Calculated properties

crystal, symmetry, case, theory, remark, result
Co, Fm-3m, "(110) surface, 7.5 Å film", DFT (PBE), -, density of states within about 0.2 eV of the Fermi energy 1.131 states/eV per atom; degree of spin polarisation around E_F -73.89 %; largest local magnetic moment (spin contribution) 1.835 μB
CsKAg2O2, Immm, -, DFT (PBEsol), -, cell volume per atom 24.2 Å3/atom
WC-type NbN, -, "(11-20) surface plane, t_film = 8.8 Å", DFT (PBE), doubtful: it includes the strain energy of another functional's geometry, E_surf 3.04 J m⁻²
AgCo, P-6m2, -, optB86b-vdW, -, density of states within about 0.2 eV of the Fermi energy 1.141 states/eV per atom; mean Fermi velocity ⟨v_F⟩ 2.971 10⁵ m/s; degree of spin polarisation around E_F -73.82 %; largest local magnetic moment (spin contribution) 1.729 μB